intermetallic Sc2ZrRu (P4/mmm) by r²SCAN → net moment 0.00 μB per atom
SrFe5Ni4Si4 (strontium iron nickel silicide) (I4/mcm) by r²SCAN → density 6.48 g/cm³, energy above competing phases 91 meV/atom, cohesive energy 4.77 eV/atom, states at Fermi level 0.56 per eV per atom
AlSi2C2N (P6_3mc), (10-10)-oriented surface by r²SCAN → ionization potential 4.91 eV
Pb3Os2O8 (lead osmium oxide) (P2/m), (010)-oriented surface by r²SCAN → surface energy 0.29 J/m²
Ti2CuSn (P4/mmm) by r²SCAN → energy of formation -0.28 eV per atom
IrOs2O6 (iridium osmium oxide) (P4_2/mnm) by r²SCAN → volume 10.6 Å³ per atom
TaMnFe3Ge (tantalum manganese iron germanide) (P6_3mc), (21-30)-oriented surface by r²SCAN+rVV10 → work function 4.25 eV
intermetallic La4Co4Tl (Cmc2_1), u: 6.6, double counting: fixed, bands: r2scan, kelvin: 600 by r²SCAN+DMFT at 600 K with U = 6.6 eV and a fixed double counting, paramagnetic → paramagnet's gap by DMFT 0.0 eV, paramagnet's largest lasting local moment along one axis by DMFT 0.66 μB, largest instantaneous local moment along one axis by DMFT 1.52 μB
NiCoSnO5 (nickel cobalt tin oxide) (P-1) by r²SCAN+U+rVV10 → largest atomic moment 2.69 μB, magnetisation 0.00 T, lead of parallel spins over the best other order -209 meV per magnetic atom
Y4Be4(BO4)[B3O8(OH)2](OH)6 (P1) by r²SCAN+rVV10 → energy of formation -2.60 eV per atom
ScMo2N3 (scandium molybdenum nitride) (Fdd2) by r²SCAN → theoretical least direct gap 0.64 eV
NaSbTe2 (R-3m) by r²SCAN+rVV10 → density 5.36 g/cm³, energy above competing phases -30 meV/atom, cohesive energy 2.77 eV/atom [experiment: NaSbTe2 (cubic, Fm-3m): density = 5.24 g/cm³ (calculated from lattice parameters; quenched, metastable)]